Compound & Space group & Case & Theory & Remark & Result \\
\hline
Ti2CN & I41/amd & interstitial Cl, another low site, Cl takes a site of N and pushes that atom out, Cl next to 6 Ti and 7 C and 4 N, one N atom moved from its own site to a site of C, host C displaced off the lattice sites, 0.03 Å from the nearest ideal N site & RPBE on rescaled r2SCAN geometries & not checked against measurements; the lowest interstitial has a host atom off its site, which may take a high barrier to reach; the small cell strains the interstitial, raising its energy & energy relative to r2SCAN's most stable site (Cl next to 6 Ti, 8 N and 1 C, host C displaced off the lattice sites), without zero-point energy 0.21 eV \\
tetragonal Ti$_{2}$N & P4$_{2}$/mnm, #136 & Cl interstitial (Cl$_{i}$), another low-energy site, Cl with 6 Ti and 2 N neighbors, 1.77 Å from the nearest ideal Ti lattice position & PBEsol on rescaled r2SCAN geometries & not checked against measurements; the lowest interstitial has a host atom off its site, which may take a high barrier to reach & relative energy above the r2SCAN lowest-energy site, where Cl has 6 Ti nearest neighbors and host N atoms are relaxed off their lattice sites, no ZPE 0.18 eV \\
trigonal Nb$_{2}$N & P$\bar{3}$1m, #162 & F interstitial (F$_{i}$), another low-energy site, F with 6 Nb and 2 N neighbors, 2.17 Å from the nearest ideal Nb lattice position & PBEsol on rescaled r2SCAN geometries & not checked against measurements & E − E$_{ref}$ (no ZPE, ref. = most stable site in r2SCAN, with F adjacent to 4 Nb + 3 N) 0.11 eV \\
orthorhombic TiSi & Pnma, #62 & P interstitial (P$_{i}$), another low-energy site, P with 4 Ti and 2 Si neighbors, 1.85 Å from the nearest ideal Ti lattice position & r²SCAN & not checked against measurements & E − E$_{ref}$ (no ZPE, ref. = most stable site in r2SCAN, with P adjacent to 4 Ti + 4 Si) 0.14 eV \\
cubic NiAl & Pm$\bar{3}$m, #221 & He interstitial (He$_{i}$), another low-energy site, He with 2 Ni and 4 Al neighbors, 1.43 Å from the nearest ideal Ni lattice position & r²SCAN & not checked against measurements & E − E$_{ref}$ (no ZPE, ref. = most stable site in r2SCAN, with He adjacent to 1 Ni + 1 Al) 0.02 eV \\
trigonal Ta$_{2}$C & P$\bar{3}$m1, #164 & B interstitial (B$_{i}$), competing low-energy geometry, B_C plus the kicked-out C in an off-lattice position, B coordination: 6 Ta + 1 C, d(B–nearest ideal C site) = 0.11 Å & PBEsol on rescaled r2SCAN geometries & not checked against measurements & E − E$_{ref}$ (no ZPE, ref. = most stable site in r2SCAN, with B adjacent to 6 Ta + 2 C) 0.09 eV \\
tetragonal TiAlN$_{2}$ & I4$_{1}$/amd, #141 & Cl interstitial (Cl$_{i}$), another low-energy site, Cl kicks out an N and takes its site, Cl next to 3 Al, 3 Ti and 5 N, host N displaced off lattice sites, 0.10 Å from the nearest ideal N site & r²SCAN & not checked against measurements; the small cell strains the interstitial, raising its energy & energy relative to r2SCAN's most stable site (Cl next to 3 Al, 3 Ti and 5 N, host N displaced off the lattice sites), without zero-point energy 0.04 eV \\
orthorhombic Mo$_{2}$C & Pbcn, #60 & O interstitial (O$_{i}$), another low-energy site, O with 4 Mo and 3 C neighbors, 1.54 Å from the nearest ideal Mo lattice position & RPBE on rescaled r2SCAN geometries & not checked against measurements; the lowest interstitial has a host atom off its site, which may take a high barrier to reach & relative energy above the r2SCAN lowest-energy site, where O has 4 Mo nearest neighbors and host C atoms are relaxed off their lattice sites, no ZPE 0.14 eV \\
cubic W & Pm$\bar{3}$n, #223 & He interstitial (He$_{i}$), other low-energy He position, CN = 4 (W), 1.79 Å to the nearest regular W lattice site & r²SCAN & not checked against measurements & relative energy E$_{rel}$ with respect to the site most favoured by r2SCAN (He with 4 neighbouring W, no zero-point correction) 0.08 eV \\
trigonal Ta$_{2}$N & P$\bar{3}$1m, #162 & B interstitial (B$_{i}$), competing low-energy geometry, B_N plus the kicked-out N in an off-lattice position, B coordination: 6 Ta + 1 N, d(B–nearest ideal N site) = 0.13 Å & r²SCAN & not checked against measurements; the lowest interstitial has a host atom off its site, which may take a high barrier to reach & relative energy above the r2SCAN lowest-energy site, where B has 6 Ta nearest neighbors and host N atoms are relaxed off their lattice sites, no ZPE 0.07 eV \\
TaN & P-62m & interstitial B, another low site, B takes a site of N and pushes that atom out, B next to 5 Ta and 1 N, host N displaced off the lattice sites, 0.06 Å from the nearest ideal N site & r²SCAN & not checked against measurements & E − E$_{min}$, E$_{min}$ being r2SCAN's most stable B site (1 N neighbours, host N off its ideal sites), without zero-point correction 0.05 eV \\